First-principles data

crystal & symmetry & case & functional & remark & result \\
\hline
interstitial C at the Σ7 (321)[-111] symmetric tilt grain boundary in CsCl-type RuAl & - & solute concentration at the boundary of 1 atom/1.00 nm² & r2SCAN & not checked against measurements; the host has moments that may be an artifact & Rice-Wang strengthening energy per solute atom (positive = strengthening, negative = embrittling), solute in its most stable site on either fracture surface -0.35 eV; segregation-induced change in ideal work of fracture per unit area, solute at its most stable site on either fracture surface -0.06 J/m²; solute segregation energy to the free surface of RuAl, interstitial bulk reference, most favourable site on either fracture surface (negative favours segregation) -1.53 eV \\
sp²-bonded amorphous BN & - & reaction B-N + NH3 → B-NH2 + H-N of one molecule with one B-N bond, search over bonds of this kind, lowest result & r2SCAN on r2SCAN+rVV10 geometries & the same calculation in r2SCAN+rVV10 missed its lab check on reaction energies; the glass is a bond-switching model & reaction energy relative to the gas-phase molecule and the pristine glass (negative = exothermic) -2.52 eV \\
removal of one neutral SH fragment from the free B(SH)$_{2}$⁻ ion to leave B(SH)⁻ & - & - & ωB97M-V//ωB97X-D3(BJ) & not checked against measurements & dissociation energy at 0 K 4.12 eV \\
amorphous oxide with a metal composition of In:Ga:Zn = 4:2:3 & - & In atom (bonded to 5 O; 2.64 Å from the defect) at interstitial H (charge -1; as a hydroxyl; nearest metals Zn at 2.6 Å, In at 2.6 Å, In at 2.7 Å, Ga at 2.8 Å and Ga at 3.1 Å) & r2SCAN & such values missed their lab check, which had only other elements; a learned potential made the glass; it may ionize in a larger cell; metals trap two of the electrons, and in HSE06 such forms are almost never as stable as charge +1 & ¹¹⁵In C_Q 195 MHz; η (EFG) 0.72 \\
thermal ALD of PtSi on Si-terminated PtSi(011) (axes b < a < c) from Pt(CH3)2(cod), then Si3H8 & - & doses: 10 Pa for 2 s then 100 Pa for 10 s, with 5 s purges, cod: 1,5-cyclooctadiene & a mean-field microkinetic model on optB88-vdW//rev-vdW-DF2 (worse than guessing on published processes) & this model missed its lab check; growth from the precursor alone may be false; the model has no sink for the precursor's carbon, so any that stays limits growth; saturation is unsure, as dense layers rebuild the surface; no growth of PtSi, with solid SiC favoured; that may be false, as this functional puts deposition too far uphill & net growth per cycle of platinum at a deposition temperature of 100 °C 0.00 atoms/nm²; net growth per cycle of silicon at a deposition temperature of 100 °C 0.00 atoms/nm² \\
alpha-Al$_{2}$O$_{3}$ & R-3c, rhombohedral & complex of C incorporated on the Al sublattice and Mg incorporated on the Al sublattice, charge 0, C1 symmetry, local vibrational mode: the highest of 3, mainly a stretch of O-C & r2SCAN & its lab check passed, but had no case like this & harmonic wavenumber 1475 cm^-1; ω$_{harm}$ (¹²C → ¹³C at the defect's C) 1432 cm^-1; harmonic vibrational frequency with ¹⁸O substituted for ¹⁶O at an O site 1.27 Å from the defect C atom 1460 cm^-1 \\
Pt5AgP & P4/mmm & r2SCAN structure & r2SCAN + SOC + Boltzmann transport with a constant relaxation time & the same calculation in r2SCAN missed its lab check on Hall coefficients for a constant mean free path; the lattice has imaginary phonons at 295 K in one or more functionals; the mean Hall coefficient's sign depends on the scattering that is assumed & low-field Hall coefficient R$_{0}$ for H ∥ a at T = 295 K -0.381 ×10⁻¹⁰ m³/C; low-field ordinary R$_{H}$ (295 K, H ∥ c) -1.56 ×10⁻¹⁰ m³/C; orientationally averaged weak-field ordinary Hall coefficient at 295 K -0.774 ×10⁻¹⁰ m³/C \\
one Mn atom on free-standing monolayer 1H-TaS2 with two S vacancies, one in each face and as close as they can be & - & at the transition state for passing through & rev-vdW-DF2 & - & E$_{def}$ of the sheet 1.95 eV \\
a free-standing (10-11) film of 8 cation layers cut from hexagonal (P-3m1) La2O3 & - & indexed on a 3.9 × 3.9 × 6.1 Å cell, bare & r2SCAN+rVV10 & not checked against measurements & surface excess stress parallel to the cell edge of length 3.93 Å (positive values indicate tension) -3.62 N/m; surface stress ⊥ 3.93 Å cell edge (+ tensile, − compressive) 0.99 N/m; magnitude of the surface shear stress along the 3.93 Å cell edge 0.01 N/m \\
GaN(0001), with OH on three in four of the top Ga atoms and H2O on the rest & - & reaction O-H* + MoO2Cl2 → O-MoO2Cl* + HCl (first ligand exchange), 1.05 nm² surface cell & transition-state theory on rev-vdW-DF2//r2SCAN+rVV10 & r2SCAN+rVV10 missed its lab check on barriers; a higher saddle may lie on the way; a lower path may exist; other bonds change too; the polar slab has an unscreened field & log k (base 10, s⁻¹) referenced to the adsorbed state, T = 300 °C 0.5; log k (base 10, s⁻¹) referenced to the adsorbed state, T = 400 °C 2.4 \\
an O vacancy with added 2 F near the interface of amorphous Al2O3 on bixbyite In2O3(001) & - & 2.4 Å into the bixbyite In2O3 from interface 1 & HSE06 & one site in one model; not checked against measurements & passivation reaction energy with respect to F$_{2}$ molecules, with the Fermi level at midgap of bixbyite In$_{2}$O$_{3}$ (negative = exothermic) -4.63 eV; passivation reaction energy (negative if exothermic) from 2 HF, releasing H2 (Fermi level at mid-gap of bixbyite In2O3) 1.18 eV \\
clean Co(0001) & - & bis(ethylcyclopentadienyl)ruthenium adsorbed on a full inhibitor layer of butanal (bound by butanal → C4H7O* + ½ H2; 6.1 per nm²), less one molecule per cell,, 1.47 nm² supercell & r2SCAN+rVV10 & not checked against measurements; the reference layer relaxed to a lower form & ΔE$_{ads}$ for the molecularly adsorbed state (negative = stable) -0.43 eV \\
α-Si$_{3}$N$_{4}$ & - & Al interstitial & DD-RSH-CAM & a lower state may be missing; this method missed its lab check & most positive stable charge state 3 e; minimum stable charge q$_{min}$ -3 e \\
gaseous ZnH(NMe2) & - & name: (dimethylamido)hydridozinc & binary-encounter-Bethe (BEB) theory on Hartree-Fock orbitals with an ωB97M-V threshold & not checked against measurements & total electron ionization cross section at 8 eV 0.0503 Å²; total electron ionization cross section at 10 eV 0.457 Å²; total electron ionization cross section at 12 eV 0.885 Å²; total electron ionization cross section at 15 eV 1.94 Å²; total electron ionization cross section at 20 eV 4.20 Å²; total electron ionization cross section at 30 eV 7.57 Å² \\
dissociation step SiC(CH$_{3}$)(NCH$_{3}$)$_{2}$(ad) → MeC(NMe)2(ad) + Si(ad) on Ru(10-11) & - & Me-amd: N,N'-dimethylacetamidinate & optB88-vdW//rev-vdW-DF2 & the same calculation in rev-vdW-DF2 missed its lab check & forward barrier E$_{a}$,fwd, referenced to the adsorbed reactant 0.08 eV \\
amorphous indium gallium oxide with an atomic In:Ga ratio of 3:1 & - & In atom (bonded to 6 O; 3.60 Å from the defect) at interstitial H (charge -1; as a hydroxyl; nearest metals In at 2.5 Å, In at 2.7 Å, In at 2.7 Å, In at 2.7 Å and In at 2.8 Å) & HSE06 on r2SCAN geometries & such values missed their lab check, which had only other elements; a learned potential made the glass; it may ionize in a larger cell; metals trap two of the electrons, and in HSE06 such forms are almost never as stable as charge +1 & ¹¹⁵In C_Q -191 MHz \\
gas-phase dissociation Htfac⁺ (rearranged) → CH3C(O)CHC(CF2)OH + F⁺ & - & parent molecule: trifluoroacetylacetone (enol) & ωB97M-V//ωB97X-D3(BJ) & not checked against measurements & dissociation energy at 0 K 13.02 eV \\
polar o-phase ZrO$_{2}$ with Ge replacing 6.25% of the cations plane by plane, in adjacent cation planes normal to its b axis & - & zero stress, Zr$_{30}$Ge$_{2}$O$_{64}$ supercell, homogeneous polarization switching via the tetragonal phase & r2SCAN+rVV10 & - & mean distance moved by the anions relative to the cations 0.456 Å; average effective charge carried by an anion during switching -1.95 e \\
the gas-phase dissociation SH(OEt)⁻ → S(OEt) + H⁻ & - & - & ωB97M-V//ωB97X-D3(BJ) & not checked against measurements & dissociation energy at 0 K 2.72 eV \\
the gas-phase silylation MoO2Br2 + SiHCl3 → MoO2(SiCl3)Br + HBr & - & - & CCSD(T)//ωB97X-D3(BJ) & not checked against measurements; its basis overbinds saddles with such heavy atoms, so the barrier is probably too low & enthalpy of activation at 298 K (singlet pathway, from separated reactants) 169.7 kJ mol⁻¹ \\
the aqueous cleavage of the Si-N bond of Si(NH2)2F-NH2 (a cluster model of silicon nitride) by water & - & 3 further explicit waters, in pure water, associative path & LC-ωPBE-D3(BJ)/SMD//B3LYP-D4 & this method missed its lab check; ωB97M-V's Si-N barriers are far below those from measured etch rates & overall free-energy barrier ΔG‡ (25 °C, largest climb from the reactants or any earlier minimum) 60.6 kJ mol⁻¹; log10 of the per-bond transition state theory rate in s⁻¹ at 25 °C in pure H2O 2.2 \\
Si(100)-p(2×2) (clean, buckled dimers) & - & Si atom (bonded to 2 Cl, and to 2 Si of the surface) of intact adsorbed SiCl2, coverage = 0.85/nm2 & PBEsol ΔSCF on r2SCAN+rVV10 geometries & its lab check passed, but had no case like this; at best metastable, as a reacted form is lower & BE(Si 2p3/2) relative to E$_{vac}$ of the surface prior to adsorption (single-line experimental calibration) 106.00 eV; Si 2p3/2 CLS relative to the substrate component 1.66 eV \\
gaseous InMe2(OSiMe3)⁺ & - & doublet, cation of: dimethyl(trimethylsiloxo)indium & ωB97X-D3(BJ) & - & Hirshfeld charge on In 0.81 e; lowest net Hirshfeld charge of an individual CH₃ ligand 0.03 e; highest Hirshfeld charge on any one methyl ligand 0.22 e; Hirshfeld charge on the trimethylsiloxo ligand -0.06 e; Hirshfeld spin on In 0.11; lowest Hirshfeld ligand spin population ρ$_{s}$(CH3) 0.07 \\
Os & P6$_{3}$/mmc, hexagonal & carbon interstitial at the I$_{2}$ intrinsic stacking fault on the (0001) plane & PBEsol on r2SCAN geometries & not checked against measurements & segregation energy at the lowest-energy site in the fault (negative = bound) -1.922 eV \\